First-principles data

ωB97X-D3(BJ) gives the gas-phase oxidative addition Pt(acac)2 + CH3OH → PtH(CH3O)(acac)2 (acac: acetylacetonate) a Hirshfeld atomic charge q(Pt) in the product of 0.62 e.